DFT results

Compound, Space group, Method, Result
Cu₂ZnGeSe₂S₂, "Fmm2, orthorhombic", r2SCAN, per-atom electron population of the occupied Ge(4p) states 2.2; per-atom electron population of the occupied Se(4p) states 4.8; band center ε_4p − E_VBM of occupied Se states -3.84 eV; per-atom electron population of the occupied S(3p) states 4.8; band center ε_3p − E_VBM of occupied S states -4.45 eV
NiTeSe, "Pmn2₁, orthorhombic", r2SCAN, per-atom electron population of the occupied Ni(3d) states 8.7; occupied Ni 3d band center relative to the Fermi level -2.84 eV; per-atom electron population of the occupied Te(5s) states 1.9; occupied Te 5s band center relative to the Fermi level -12.18 eV; per-atom electron population of the occupied Te(5p) states 4.1; occupied Te 5p band center relative to the Fermi level -4.14 eV
ordered BiSI₀.₅Cl₀.₅, "Pmm2, orthorhombic", r2SCAN+rVV10, per-atom electron population of the occupied Bi(6s) states 2.0; band center ε_6s − E_VBM of occupied Bi states -9.94 eV; per-atom electron population of the occupied Bi(6p) states 2.1; per-atom electron population of the occupied S(3p) states 4.7; band center ε_3p − E_VBM of occupied S states -2.22 eV; per-atom electron population of the occupied I(5p) states 5.2
Sc-Ru-Zn compound Sc₄RuZn₃, "P4/mmm, tetragonal", r2SCAN, average interband ε₂ between 800 and 2500 nm 12